crystal	case	functional	Fe self-force constant along the softest principal axis [eV/Å²]	Fe self-force constant in the principal direction of intermediate stiffness [eV/Å²]	on-site IFC of Fe (stiffest axis) [eV/Å²]
corundum-type gallium(III) oxide	iron substitutional on gallium, +2 charge state with 3 unpaired e⁻	PBEsol	27.8	31.5	31.5